Calculated properties

According to r²SCAN+rVV10, FrYbCl3 (Pm-3m) has an electron occupation of the 5d subshell per ytterbium atom of 1.0, a VBM-referenced center of mass of the occupied Yb 5d partial DOS of -6.39 eV, an electron occupation of the 4f subshell per ytterbium atom of 13.9, a VBM-referenced center of mass of the occupied Yb 4f partial DOS of -0.10 eV, an electron occupation of the 3p subshell per chlorine atom of 5.5 and a VBM-referenced center of mass of the occupied Cl 3p partial DOS of -6.00 eV.
According to r²SCAN+U, CsCdMoF6 (Imma) has an electron occupation of the 2p subshell per fluorine atom of 5.7 and a VBM-referenced center of mass of the occupied F 2p partial DOS of -4.16 eV.
According to r²SCAN+rVV10, Li3CeY2Te6 (C2/m) has an electron occupation of the 5d subshell per cerium atom of 1.9, an electron occupation of the 4f subshell per cerium atom of 1.3, a VBM-referenced center of mass of the occupied Ce 4f partial DOS of -0.16 eV, an electron occupation of the 4d subshell per yttrium atom of 1.8, an electron occupation of the 5s subshell per tellurium atom of 1.7 and a VBM-referenced center of mass of the occupied Te 5s partial DOS of -10.84 eV.
At the r²SCAN+rVV10 level, K2AsTe2 (Pnma) shows an electron occupation of the 5s subshell per tellurium atom of 1.8, a VBM-referenced center of mass of the occupied Te 5s partial DOS of -10.06 eV, an electron occupation of the 5p subshell per tellurium atom of 4.8 and a VBM-referenced center of mass of the occupied Te 5p partial DOS of -1.48 eV.
According to r²SCAN+U, Ce3EuO4Cl4 (Pmm2) has an electron occupation of the 5d subshell per cerium atom of 1.2, an EF-referenced center of mass of the occupied Ce 5d partial DOS of -4.42 eV, an electron occupation of the 4f subshell per cerium atom of 1.1, an EF-referenced center of mass of the occupied Ce 4f partial DOS of -0.66 eV, an electron occupation of the 5d subshell per europium atom of 1.0 and an EF-referenced center of mass of the occupied Eu 5d partial DOS of -4.23 eV.
At the r2SCAN level, Ti4MoFe3 (P4/mmm) shows an electron occupation of the 3d subshell per titanium atom of 2.9, an EF-referenced center of mass of the occupied Ti 3d partial DOS of -2.13 eV, an electron occupation of the 4d subshell per molybdenum atom of 5.5, an EF-referenced center of mass of the occupied Mo 4d partial DOS of -2.04 eV, an electron occupation of the 3d subshell per iron atom of 7.0 and an EF-referenced center of mass of the occupied Fe 3d partial DOS of -1.86 eV.
At the r2SCAN level, V13Mo3 (Amm2) shows an electron occupation of the 3d subshell per vanadium atom of 3.9, an EF-referenced center of mass of the occupied V 3d partial DOS of -1.48 eV, an electron occupation of the 4d subshell per molybdenum atom of 5.5 and an EF-referenced center of mass of the occupied Mo 4d partial DOS of -2.19 eV.
According to r2SCAN, Sm2Cr2C3 (C2/m) has an electron occupation of the 5d subshell per samarium atom of 2.1, an electron occupation of the 3d subshell per chromium atom of 5.0, an EF-referenced center of mass of the occupied Cr 3d partial DOS of -2.72 eV, an electron occupation of the 2p subshell per carbon atom of 3.2 and an EF-referenced center of mass of the occupied C 2p partial DOS of -3.52 eV.
At the r2SCAN level, Zr3PdAl3Ge2 (P-62m) shows an electron occupation of the 4d subshell per zirconium atom of 3.2, an EF-referenced center of mass of the occupied Zr 4d partial DOS of -2.38 eV, an electron occupation of the 4d subshell per palladium atom of 9.3, an EF-referenced center of mass of the occupied Pd 4d partial DOS of -4.64 eV, an electron occupation of the 3p subshell per aluminum atom of 2.2 and an EF-referenced center of mass of the occupied Al 3p partial DOS of -3.90 eV.
According to r2SCAN, Sc3Zn7Ga2 (R-3m) has an electron occupation of the 3d subshell per scandium atom of 2.1, an EF-referenced center of mass of the occupied Sc 3d partial DOS of -1.48 eV, an electron occupation of the 3d subshell per zinc atom of 9.9, an EF-referenced center of mass of the occupied Zn 3d partial DOS of -7.68 eV, an electron occupation of the 4s subshell per gallium atom of 1.4 and an EF-referenced center of mass of the occupied Ga 4s partial DOS of -6.84 eV.
According to r²SCAN+rVV10, TlCd2InCl6 (C2/c) has an electron occupation of the 6s subshell per thallium atom of 2.0, a VBM-referenced center of mass of the occupied Tl 6s partial DOS of -3.47 eV, an electron occupation of the 6p subshell per thallium atom of 0.8, an electron occupation of the 4d subshell per cadmium atom of 10, a VBM-referenced center of mass of the occupied Cd 4d partial DOS of -7.86 eV and an electron occupation of the 5s subshell per indium atom of 1.9.
According to r²SCAN+rVV10, RbAs (P212121) has an electron occupation of the 4p subshell per rubidium atom of 6.0, a VBM-referenced center of mass of the occupied Rb 4p partial DOS of -12.15 eV, an electron occupation of the 4s subshell per arsenic atom of 1.7, a VBM-referenced center of mass of the occupied As 4s partial DOS of -10.14 eV, an electron occupation of the 4p subshell per arsenic atom of 3.9 and a VBM-referenced center of mass of the occupied As 4p partial DOS of -2.11 eV.
At the r²SCAN+U level, Co3TeO6 (C2/c) shows an electron occupation of the 2p subshell per oxygen atom of 5.1 and a VBM-referenced center of mass of the occupied O 2p partial DOS of -3.62 eV.
According to r2SCAN, SrLaIn6 (Pmm2) has an electron occupation of the 5p subshell per indium atom of 2.0 and an EF-referenced center of mass of the occupied In 5p partial DOS of -2.81 eV.
According to r²SCAN+rVV10, C12H12CuN10O2 (P21/c) has an electron occupation of the 2p subshell per nitrogen atom of 3.3, a VBM-referenced center of mass of the occupied N 2p partial DOS of -4.60 eV, an electron occupation of the 1s subshell per hydrogen atom of 0.6 and a VBM-referenced center of mass of the occupied H 1s partial DOS of -6.43 eV.
At the r²SCAN+rVV10 level, Ba(C2H2O4)(C2O4)·2H2O (C2/c) shows an electron occupation of the 2p subshell per oxygen atom of 4.8 and a VBM-referenced center of mass of the occupied O 2p partial DOS of -3.34 eV.